DFT (PBEsol) predicts that 6H-SiC (space group P63mc) (initial space group P63mc, form 1) has a relative total energy (P3m1 phase taken as zero) of -0.24 meV/atom.